First-principles data

At the a learned potential, on a structure that it relaxed and DFT didn't level, orthorhombic Nb2N3 (niobium nitride) in Pnma (partner: Co(0001)) shows a Wad on Co(0001) (MLIP energies and geometry, not DFT-relaxed) of 3.29 J m-2, a wetting ratio with Co(0001) from a machine-learned potential (structure relaxed with that potential, not with DFT) of 0.66 and a γ_int with Co(0001) (MLIP energy and relaxation, not DFT-relaxed) of 1.43 J m-2.